Simulation summary

[PBEsol ΔSCF on r²SCAN+rVV10 geometries] am-HfO2 with a surface F concentration of 6.7 at./nm², W atom (bonded to 6 F, and to O of the surface) of intact adsorbed WF6, coverage 0.84 per nm² (remark: not checked against measurements; one small patch, and a learned potential made the glass; the surface is metastable, as it has a lower form; a bond of the surface opens; less sure, as electrons probably drifted into a level that the hole pulls down; less sure for a transition metal in a compound): W 4f7/2 XPS peak shift in binding energy, referenced to W with 6 bonded F neighbours in WF6 vapour = -2.89 eV
[a mean-field microkinetic model on rev-vdW-DF2 (worse than guessing on published processes)] thermal ALD of Pt on Pt(111) from Pt(MeCp)(CH3)3, then O2, then NH3, doses: 10 Pa for 2 s then 100 Pa for 10 s then 100 Pa for 10 s, with 5 s purges (remark: this model missed its lab check; the model has no sink for the precursor's carbon, so any that stays limits growth; no sign that the precursor is stable; the precursor may go on decomposing, so the real window may end far lower; the film may be impure): T_max of the ALD window (temperature scan from 50 to 400 °C) = 400 °C
[transition-state theory on r²SCAN+rVV10] HfAl2O5 with an amorphous structure, reaction Al-O + H2 → Al-H + H-O of one molecule with one Al-O bond, at one 1.8 Å bond picked for a low transition state, with the attacked Al bonded to 4 O, and the leaving O to 3 Al at angles of 120° and 131° to the bond (remark: not checked against measurements; a learned potential made the glass; other bonds change too; rough, as the saddle's unstable mode wasn't resolved; no tunnelling or back reaction): decadic logarithm of the kinetic prefactor in s⁻¹ with the zero-point vibrational term at 25 °C = 12.6, decadic logarithm of the kinetic prefactor in s⁻¹ with the zero-point vibrational term at 400 °C = 12.5, decadic logarithm of the kinetic prefactor in s⁻¹ with the zero-point vibrational term at 900 °C = 12.4
[RPBE//rev-vdW-DF2] reaction Co(tmeda)Cl2* → Co(tmeda)Cl* + Cl* on Si-terminated CoSi2(111) precovered with 5.4 CH3 per nm², 1.49 nm² cell, tmeda: tetramethylethylenediamine (remark: the surface itself rearranges; the barrier may be too low, as DFT didn't follow the whole path; the top lies below the separated reactants or products): intrinsic activation energy of the surface step, from the adsorbed reactant = -0.10 eV
[rev-vdW-DF2] reaction Ir(MeCp)(cod)* → Ir(cod)* + (MeCp)* on Ir(211) precovered with 7.7 O per nm², 1.82 nm² cell, cod: 1,5-cyclooctadiene: d(Ir–C) at the transition state for the bond being cleaved = 2.38 Å, rigid-slab imaginary frequency at the first-order saddle point, given as a positive number = 62 cm⁻¹, Bader charge on the adsorbate in the transition state (net) = 0.51 e, ZPE correction to the forward barrier = 0.00 eV
[rev-vdW-DF2] α-cristobalite SiO2(101) slab bearing 4.9 single silanols (≡Si-OH) per square nanometer of surface, band of the Si-O stretch of OH bonded to Si (mixed with the motion of the slab's own bonds; bend of OH bonded to Si; one mode per cell) at the reacting site before the step O-Hf(C5H5)(NMe2)(OH)* + H2O → O-Hf(C5H5)(OH)2* + HNMe2 (earlier: HfCp(NMe2)3 binds at O-H and loses NMe2 as HNMe2, then H2O replaces the grafted group's NMe2 with OH, releasing HNMe2), 1.6 nm² cell: mean length of the bonds involved in the stretch = 1.644 Å
[r²SCAN] amorphous Ga2O3, O atom (bonded to 3 Ga; 3.14 Å from the defect) at interstitial H (charge +1; as a hydroxyl; nearest metals Ga at 2.3 Å, Ga at 2.6 Å, Ga at 2.7 Å, Ga at 2.7 Å and Ga at 2.9 Å) (remark: not checked against measurements; a learned potential made the glass; without the cell's charged background, about 0.2 eV higher per unit of positive charge; with the core hole its sign may differ): initial-state chemical shift of the O 1s binding energy from its mean in the defect-free film = 0.13 eV, ΔE_B(O 1s, initial state) with respect to the same site in the defect-free cell = 0.12 eV
[r²SCAN+rVV10//rev-vdW-DF2] CH3 adsorbed on Ru(0001) precovered with 1.9 chd per nm², 1.59 nm² cell, chd: 1,3-cyclohexadiene (remark: the same calculation in rev-vdW-DF2 missed its lab check on clean surfaces): adsorbate binding energy (negative = attractive) = -2.26 eV
[r²SCAN] amorphous ternary oxide containing indium and gallium in a mole ratio of 3 to 1, O atom (bonded to 3 In and 1 Ga; 2.88 Å from the defect) at interstitial H (charge -1; as a hydroxyl; nearest metals In at 2.4 Å, Ga at 2.6 Å, In at 2.6 Å, In at 2.7 Å and In at 2.8 Å) (remark: not checked against measurements; a learned potential made the glass; it may ionize in a larger cell; metals trap two of the electrons, and in HSE06 such forms are almost never as stable as charge +1; without the cell's charged background, about 0.2 eV higher per unit of positive charge; with the core hole its sign may differ): initial-state chemical shift of the O 1s binding energy from its mean in the defect-free film = -0.44 eV, ΔE_B(O 1s, initial state) with respect to the same site in the defect-free cell = -0.23 eV
[PBEsol] β-Si3N4(0001) with surface densities of 6.0 nm⁻² for NH2 and 6.0 nm⁻² for NH, band of the bend of CH bonded to two C and Ru (mixed with the C-C stretch of CH bonded to two C and Ru; the 2nd highest in wavenumber of 4 such; 2 modes per cell) at the reacting site after the step N-H* + RuCp2 → N-Ru(C5H5)* + CpH, 1.5 nm² cell (remark: not checked against measurements; the product may have lower forms): I_IR per cell (E ⊥ surface) = 0.1 km/mol
[optB88-vdW//rev-vdW-DF2] Cu(CF3C(O)CC(CF3)O)(cod) adsorbed on Al/Cu-terminated η2-CuAl(001) (axes b < c < a), cod: 1,5-cyclooctadiene (remark: the same calculation in rev-vdW-DF2 missed its lab check; some starts fell apart, so it may be short-lived): formation energy referenced to solid Cu and gas-phase CH4, H2O, HF and H2 = 14.97 eV
[r²SCAN+rVV10] single adatom of Sn on a one-layer-thick WSe2 sheet (remark: this method missed its lab check on barriers): lowest-barrier direction's hop activation energy = 0.339 eV